Computed values

| Formula | Case | Functional | Remark | Barrier for the same area of wall without the defect [eV] |
|---|---|---|---|---|
| Hf substituting for Al at the 180° domain wall on (21-30) in wurtzite AlN | IDB* wall with kinks 2½ cells apart that move as it steps, under +2% biaxial strain transverse to the polar axis, one defect of charge +1 per 82 Å² of wall | PBEsol on r²SCAN+rVV10 geometries | not checked against measurements | 0.752 |
| substitutional La on the Hf site with a paired O vacancy at the 180° domain boundary on the (010) plane in polar Pca2₁ Hf0.5Zr0.5O2 | wall: locally Pbca with tetragonal pattern reversed and polar layers in register, cation order: alternating planes along c, charge: +1, defect positions: (0, 0, 0) and (-0.25, -0.25, 0.25) in nonpolar parent cell, site: O (CN 3), wall area per complex: 53 Å², wall motion: O crosses cation plane | r²SCAN on r²SCAN+rVV10 geometries | not checked against measurements | 0.774 |